First-principles data

With PBE+D3(BJ), we obtain for a sheet of MoSSe [P63mc] (4 layers) an average nearest-neighbour interatomic distance of 2.445 Å, a thickness between the outermost atoms of 21.90 Å and an average interlayer spacing of 6.218 Å.